{"compound": "one Mg atom on the otherwise adsorbate-free, distorted (100) surface of cubic TaN", "method": "RPBE", "remark": "the same calculation in r2SCAN+rVV10 missed its lab check on barriers; a soft, vacancy-free slab, unlike the real crystal", "E_d (hopping, easiest direction) [eV]": 0.281, "adatom migration barrier for hopping in the second most favourable direction [eV]": 0.349}
{"compound": "F adatom on Au(111)", "method": "RPBE", "remark": "the same calculation in r2SCAN+rVV10 missed its lab check on barriers", "E_d (hopping, easiest direction) [eV]": 0.082}
{"compound": "isolated Co adatom on Al(111) with 25% Si in the top layer", "method": "GGA-PBEsol", "remark": "not checked against measurements; the adatom is metastable, as it's lower once it enters or rearranges the surface; it's partly embedded in the top layer; the added element's arrangement is assumed", "E_d (hopping, easiest direction) [eV]": 1.384, "activation energy for adatom exchange with a surface atom [eV]": 0.024}
{"compound": "lone Co adatom on two epitaxial Ti monolayers strained to the in-plane lattice of the underlying Ta(110)", "method": "r2SCAN+rVV10", "remark": "not checked against measurements; functionals disagree on its spin; the added element's arrangement is assumed", "E_d (hopping, easiest direction) [eV]": 0.303, "activation energy for adatom exchange with a surface atom [eV]": 0.782}